Calculated properties

HfNbMo14 in Cmmm was studied in DFT-r2SCAN, where its electrons per atom (filled shells, Hf 5d) equals 3.1, its band centre from the Fermi level (filled shells, Hf 5d) equals -2.29 eV, its electrons per atom (filled shells, Nb 4d) equals 4.1, its band centre from the Fermi level (filled shells, Nb 4d) equals -2.45 eV, its electrons per atom (filled shells, Mo 4d) equals 5.2 and its band centre from the Fermi level (filled shells, Mo 4d) equals -2.71 eV.
Within DFT-r2SCAN, UO2(IO3)2 in P2_1/c is found to have an electrons per atom (filled shells, O 2p) of 4.7 and a band centre from the valence band top (filled shells, O 2p) of -2.12 eV.
Within DFT-r2SCAN, Zr3Rh3Zn2 in P6_3/mcm is found to have an electrons per atom (filled shells, Zr 4d) of 3.0, a band centre from the Fermi level (filled shells, Zr 4d) of -2.37 eV, an electrons per atom (filled shells, Rh 4d) of 8.5, a band centre from the Fermi level (filled shells, Rh 4d) of -2.88 eV, an electrons per atom (filled shells, Zn 3d) of 10 and a band centre from the Fermi level (filled shells, Zn 3d) of -7.24 eV.
Within DFT-r2SCAN, BaIrGe3 in I4mm is found to have an electrons per atom (filled shells, Ba 5p) of 5.9, a band centre from the Fermi level (filled shells, Ba 5p) of -13.03 eV, an electrons per atom (filled shells, Ir 5d) of 8.2, a band centre from the Fermi level (filled shells, Ir 5d) of -2.78 eV, an electrons per atom (filled shells, Ge 4s) of 1.6 and a band centre from the Fermi level (filled shells, Ge 4s) of -8.26 eV.